Simulation summary

| formula | space group | case | method | nearest-neighbor distance averaged over all atoms [Å] | vertical distance between the film's topmost and bottommost nuclei [Å] | minimum nearest-neighbour distance [Å] |
|---|---|---|---|---|---|---|
| Ag₂PO₄(001) | Fddd, orthorhombic | 14.8 Å thick film | DFT (PBEsol) | 1.714 | 13.84 | 1.539 |
| ZrY₂As₃(110) | I4/mmm, tetragonal | 8.4 Å thick film | r2SCAN meta-GGA | 2.758 | 5.982 | 2.569 |
| HgNa₂F₄(010) | C2/m, monoclinic | 5.1 Å thick film | r2SCAN meta-GGA | 2.121 | 3.735 | 2.026 |
| CrRh5 | P-62m | (10-10) surface, 16.0 Å film | r2SCAN meta-GGA | 2.588 | 14.69 | 2.512 |